Computed values

[DD-PBE0 on HSE06 geometries] sinoite (disilicon dinitride oxide), Si-site Al adjacent to O-site F, charge -1, spin 1/2, about C1 symmetry, nucleus: O with 2 Si at 1.62 to 1.63 Å, 3.9 Å from the atom with the most spin (remark: this charge is never the stable one): ¹⁷O hyperfine coupling (A_xx + A_yy + A_zz)/3 = -8.58 MHz, axial component of the ¹⁷O hyperfine tensor, (A∥ − A_iso)/2 = -0.61 MHz, ¹⁷O C_Q = -5.41 MHz, spin density integrated over the atom's Voronoi cell = 0.005 electrons
[HSE06 on r2SCAN geometries] a-In-Ga-O (cation ratio In:Ga = 1:1), O atom (bonded to 2 In and 2 Ga; 2.23 Å from the defect) at an O vacancy (charge +2; the missing O was bonded to 1 In and 2 Ga; nearest metals In at 2.2 Å, Ga at 2.4 Å, Ga at 2.8 Å, In at 2.9 Å and In at 3.4 Å) (remark: such values missed their lab check; a learned potential made the glass; includes a lasting rearrangement of the glass): oxygen-17 quadrupolar coupling C_Q = -2.71 MHz
[PBEsol on HSE06 geometries] 3C-carborundum (space group F-43m), Si-site Mn, 3C polytype, charge +1, spin 1, about Td symmetry, nucleus: Si with 4 C at 1.88 to 1.89 Å, 4.36 Å from the atom with the most spin, mean of 6 alike (remark: may be spin-contaminated; the isotropic part lacks core polarization): ²⁹Si a_iso = -0.53 MHz, anisotropic HF interaction constant b for ²⁹Si (defined by A∥ = a + 2b) = -0.21 MHz
[HSE06] hexagonal lanthanum sesquioxide (space group P-3m1), La-site Ga: most positive thermodynamically stable charge state = 3 e, lowest stable charge state = -2 e
[PBEsol] pristine (010) face of beta-Ga2O3, band of the antisymmetric deformation of CH3 bonded to Si (mixed with the umbrella of CH3 bonded to N; 6 modes per cell) at the reacting site after the step SiMe3(NMe2) → SiMe3* + NMe2*, cell covering 1.4 square nanometres (remark: not checked against measurements; the product may have lower forms): infrared band strength per cell for out-of-plane polarisation = 7.3 km/mol
[r2SCAN-D4//ωB97X-D3(BJ)] the gas-phase ion-pair formation e⁻ + Nb(iPr)Cl4 → Nb(iPr)Cl3⁺ + Cl⁻ + e⁻ (remark: not checked against measurements): thermochemical onset at 0 K = 6.71 eV
[r2SCAN+rVV10] hydroxylated (101) face of α-cristobalite SiO2 with 4.9 OH nm⁻² present as single silanols, band of the antisymmetric C-H stretch of CH3 bonded to N (the lower in wavenumber of 2 such; 6 modes per cell) at the reacting site after the step Hf-O-H* + Hf(NMe2)4 → Hf-O-Hf(NMe2)3* + HNMe2 (earlier: HfCl4 binds at O-H and loses Cl as HCl, then H2O replaces the grafted group's Cl with OH, releasing HCl (three times)), cell covering 1.6 square nanometres (remark: not checked against measurements; the product may have lower forms): infrared band strength per cell for out-of-plane polarisation = 69 km/mol
[r²SCAN] zircon-type ZrSiO4, Zr-site La adjacent to a H interstitial, lowest-energy structure taken separately for each charge (remark: the pair may not be bound; not checked against measurements): relaxation volume for q = -2, E_F at the VBM = 20.6 Å^3, relaxation volume in charge state -2 with the Fermi level at the conduction band minimum = 11.7 Å^3, dΔE_f/dε for (001) in-plane biaxial strain (positive in tension), q = -2, ε_F = 0 at the VBM = -333 meV/%, strain derivative of the defect formation energy for uniaxial stress along [100] (tensile strain positive), charge state -2, E_F at the VBM, minimum over defect orientations = -173 meV/%, strain coefficient of the formation energy (tension positive) for uniaxial loading along [100] with free lateral relaxation, most positive over orientations, charge -2, Fermi level at E_V = -145 meV/%
[binary-encounter-Bethe (BEB) theory on G0W0 levels//ωB97X-D3(BJ)] gaseous WO(OMe), name: methoxooxotungsten (remark: not checked against measurements): total electron-impact ionization cross section at 10 eV = 0.315 Å², total electron-impact ionization cross section at 12 eV = 0.887 Å², total electron-impact ionization cross section at 15 eV = 2.38 Å², total electron-impact ionization cross section at 20 eV = 4.89 Å², total electron-impact ionization cross section at 30 eV = 8.33 Å², total electron-impact ionization cross section at 50 eV = 11.2 Å²
[r2SCAN on HSE06 geometries] zinc-blende SiGe (space group F-43m), Pd on Si's site, an ordered alloy, charge +1, spin 1/2, about C3v symmetry, nucleus: Ge with 4 Si at 2.40 Å, 3.86 Å from the atom with the most spin, mean of 3 alike (remark: sensitive to the k-mesh): spin density integrated over the atom's Voronoi cell = 0.030 electrons
[optB88-vdW//rev-vdW-DF2] the reaction NiCp(NO)* → Ni(NO)* + (Cp)* on Ni/Si-terminated NiSi(111) precovered with 1.9 (Cp) per nm², 1.54 nm² cell (remark: the same calculation in rev-vdW-DF2 missed its lab check on clean surfaces' barriers; the surface itself rearranges; only an estimate, as no saddle converged; the clean surface's cell may differ in width): coverage-induced shift of the transition-state energy from its clean-surface value, both relative to the gas phase = 0.25 eV
[RPBE//rev-vdW-DF2] HCHO* → HCO* + H* on Ru(0001) precovered with 5.9 CH3/nm², 1.02 nm² of surface per periodic cell: activation energy from the adsorbed reactant = 0.06 eV, coverage-induced shift of the transition-state energy from its clean-surface value, both relative to the gas phase = 0.25 eV
[LDA] polar orthorhombic (Pca21) Hf0.5Zr0.5O2 with Ho on 12.5% of the cation sites and compensating vacancies on 3.12% of the O sites, stress-free, one quasi-random Hf14Zr14Ho4O62 cell (remark: not checked against measurements): lattice parameter a = 5.196 angstrom, b-axis lattice constant = 5.035 angstrom, c-axis length = 5.076 angstrom
[ωB97M-V//ωB97X-D3(BJ)] gaseous MnCp(CO)(PF3), name: carbonyl(cyclopentadienyl)(trifluorophosphine)manganese (remark: a ground state's spin is unsure): ΔE for cation relaxation from the neutral equilibrium structure = -0.44 eV, anion energy change on optimisation from the neutral molecule's geometry = -0.40 eV
[ωB97X-D3(BJ)] gas-phase oxidative addition Rh(acac)(cod) + SiH2Cl2 → Rh(SiH2Cl)(acac)(cod)Cl, acac: acetylacetonate, cod: 1,5-cyclooctadiene: activation entropy ΔS‡ at 298 K and 1 bar for the singlet pathway from isolated reactants = -190.3 J/(mol K), ZPE contribution to ΔH‡ relative to the separated reactants on the singlet surface = 4.6 kJ mol⁻¹
[LAK on r2SCAN geometries] a-In-Ga-O (cation ratio In:Ga = 1:5), O atom (bonded to 3 Ga; 2.85 Å from the defect) at an O vacancy with one H 2.8 Å away (charge -1; as H on metal; the missing O was bonded to 3 Ga; the metals nearest to the vacant site are Ga at 1.5 Å, Ga at 1.7 Å, Ga at 2.2 Å, Ga at 3.2 Å and Ga at 3.3 Å) (remark: such values missed their lab check; a learned potential made the glass; metals trap two of the electrons, and in HSE06 such forms are almost never as stable as charge +1): oxygen-17 quadrupolar coupling C_Q = 2.98 MHz
[ωB97M-V/SMD//B3LYP-D4 with 12 explicit outer waters] acid dissociation [Cr(HSO4)(H2O)5]²⁺ ⇌ [Cr(SO4)(H2O)5]⁺ + H⁺ in water, ligand, in any protonation state: sulfate (remark: this method missed its lab check; the method's mean absolute error on like measurements is 1.6 log units; a structure keeps a stray imaginary mode): −log K_a at 25 °C = -3.9, ΔG°_rxn(25 °C) = -22.5 kJ mol⁻¹
[optB88-vdW on rev-vdW-DF2 geometries] hydroxylated rutile SnO2(110), with 4.7 terminal OH and 4.7 bridging OH per nm², ordered monolayer of the silanetriol C12H28O3Si (O-H* + R-Si(OH)3 → O-Si(OH)2R* + H2O, R = dodecyl) (remark: not checked against measurements; sensitive to the slab's thickness; the silanes aren't cross-linked; a small difference, which magnifies errors; at one density or more, includes a rearrangement of the surface): reaction energy per additional molecule as coverage goes from 3.11 to 4.66 nm⁻² (negative if favourable) = -1.1 eV
[PBEsol] Cl diffusion in bulk fcc Rh (remark: the same calculation in r2SCAN missed its lab check): energy of substitutional Cl above the most favourable Cl configuration there = 0.00 eV, energy of the Cl–vacancy complex on Rh sites above the most stable Cl configuration there = 0.79 eV, ΔE_int for Cl (interstitial or interstitialcy, relative to the most stable Cl state there) = 2.51 eV
[ωB97X-D3(BJ)] transition state of the gas-phase protolysis Ru(Me-amd)2(CO)2 + (CH3)2NNH2 → Ru(CH3N(CH3)NH)(Me-amd)(CO)2 + HMe-amd, singlet path; HMe-amd: N,N'-dimethylacetamidine, Me-amd: N,N'-dimethylacetamidinate: breaking ruthenium–nitrogen bond distance = 2.16 angstrom, Ru-N Mayer bond order (breaking bond) = 0.42, breaking hydrogen–nitrogen bond distance = 1.28 angstrom, H-N Mayer bond order (breaking bond) = 0.57, Ru-N distance (forming bond) = 2.10 angstrom, Mayer bond order of the incipient Ru···N bond = 0.64
[r2SCAN+rVV10] hydroxylated α-Al2O3(0001), with 15.3 bridging OH per nm², reaction O-H* + Si(NCO)4 → O-Si(NCO)3* + HNCO (first ligand exchange), 1.37 nm² cell: ZPVE correction to ΔE‡ referenced to the adsorbed reactants = -0.02 eV, zero-point energy correction to the transition-state energy relative to the separated reactants = -0.03 eV, ΔZPE_ads (pre-reaction state) = 0.00 eV, ΔE_ZPE of reaction, separated products minus separated reactants = -0.06 eV
[HSE06] La-doped HfO2/SiO2 on Si(001), O atom (bonded to 2 Si at 1.64 to 1.65 Å with an angle of 141°; 2.0 Å from the defect's centre; at the Si/SiO2 interface at the channel's lower face) at a Si dangling bond (backed by two Si and one O) with added F (charge 0; 0.2 Å into the amorphous SiO2 from the Si/SiO2 interface at the channel's lower face) in a stack (remark: one small model of the interface): ground-state O partial charge from intrinsic atomic orbitals = -0.89 e
[harmonic transition-state theory on RPBE//rev-vdW-DF2] CCO* → C2* + O* on η2-CuAl(001) (Al/Cu-terminated, axis convention b < c < a) (remark: the surface itself rearranges): decadic logarithm of the forward rate coefficient in s⁻¹ at 200 °C = 0.6, decadic logarithm of the forward rate coefficient in s⁻¹ at 300 °C = 2.7, decadic logarithm of the forward rate coefficient in s⁻¹ at 400 °C = 4.1, 300 °C reverse rate constant per site at unit coverages, log10(k/s⁻¹) = 0.5
[r²SCAN] amorphous mixed oxide of indium, gallium and zinc in the atomic proportions 2:1:3, O atom (bonded to 1 In, 1 Ga and 2 Zn; 3.09 Å from the defect) at interstitial H (charge -1; as a hydroxyl; nearest metals Zn at 2.5 Å, Zn at 2.6 Å, In at 2.8 Å, Ga at 3.0 Å and In at 3.2 Å) (remark: such values missed their lab check; a learned potential made the glass; it may ionize in a larger cell; metals trap two of the electrons, and in HSE06 such forms are almost never as stable as charge +1; includes a lasting rearrangement of the glass; the sign means little, as η is near 1): oxygen-17 quadrupolar coupling C_Q = -2.11 MHz, EFG asymmetry parameter η = 0.92